RPBE//rev-vdW-DF2 run on surface reaction Rh(CH2CHCH2)_ads → Rh(CH2CHCH)_ads + H_ads on single-crystal Rh(211) (remark: this method puts whole depositions too far uphill) finished: Δ_rE for separately adsorbed species = 0.04 eV
r²SCAN+rVV10//rev-vdW-DF2 run on dissociation step *CH3CC → *CH3C + *C on the Si-terminated (110) facet of Mo3Si (remark: not checked against measurements) finished: Δ_rE for separately adsorbed species = 0.98 eV
rev-vdW-DF2 run on the reaction CH3C(CH)OH* → CH3C(CH)O* + H* on Al/Rh-terminated RhAl(110) (remark: not checked against measurements) finished: Δ_rE for separately adsorbed species = -0.63 eV
r²SCAN on r²SCAN+rVV10 geometries run on fluorosilicate glass (SiOF) with 7% F (modelled as Si36F8O68), reaction Si-O + H2 → Si-H + H-O of one molecule with one Si-O bond, at one 1.62 Å bond picked for a low transition state, with the attacked Si bonded to 1 F and 3 O, and the leaving O to 2 Si at an angle of 122° to the bond (remark: the same calculation in r2SCAN+rVV10 missed its lab check on reaction energies; the glass is a bond-switching model) finished: energy change on reaction, starting from the free gas and the gas-free glass (negative when favoured) = 1.24 eV
RPBE//rev-vdW-DF2 run on the reaction CH3CH2CH2* → CH3CHCH2* + H* on Al/Co-terminated CoAl(110) (remark: not checked against measurements) finished: Δ_rE for separately adsorbed species = -0.52 eV
HSE06-D3(BJ)//r²SCAN+rVV10 run on otherwise adsorbate-free Si(001)-(2×1), reaction H* + H* → H2(g) (recombinative desorption) at facing atoms of two dimer rows (Si-H and Ge-H), in-plane supercell area 2.36 nm² (remark: not checked against measurements; a bare dimer is flat rather than buckled in some state; a state with two lone dangling bonds may have a lower, spin-polarized form; its electronic state is in doubt) finished: ΔE_rxn (adsorbed products, before desorption) = 1.82 eV
rev-vdW-DF2 run on O–Si bond scission of SiO* to O* + Si* over the Al termination of θ-CuAl2(001) (remark: not checked against measurements) finished: Δ_rE for separately adsorbed species = -1.23 eV
r²SCAN+rVV10//rev-vdW-DF2 run on reaction cyclo[CH2CH2CH2CHCHCH]* → chd* + H* on Ru/Si-terminated CsCl-type RuSi(110), chd: 1,3-cyclohexadiene (remark: not checked against measurements) finished: Δ_rE for separately adsorbed species = -0.07 eV